Calculated properties

crystal, case, functional, remark, minimum principal value of the onsite force-constant tensor Φii of the chromium atom [eV/Å²], Cr self-force constant in the principal direction of intermediate stiffness [eV/Å²], largest eigenvalue of the on-site force-constant matrix of Cr [eV/Å²]
c-BN, "chromium interstitial, neutral", DFT-PBEsol, "from a small supercell, whose images affect the defect strongly; rough, as a distortion around the defect is nearly unstable", 57.2, 64.3, 65.0